Calculated properties

Compound, Case, Method, Remark, Segregation energy from a substitutional site in bulk Mo (negative if bound) [eV]
Al-doped Σ9 (221)[11̄0] symmetric tilt grain boundary in bcc Mo, "substituting on the most open Mo site, one solute atom per 0.89 nm²", r²SCAN, this method missed its lab check, -0.19
Mn at the coincidence-site interface joining Mo(001) to TiN(001), "substituting on the most compressed Mo site, one solute atom per 0.79 nm², matched at 8:9 surface cells, rotated by 45°, TiN strained by -0.7% and -0.7%", r²SCAN, "not checked against measurements; an idealized interface, with no sites tried inside the TiN", -0.48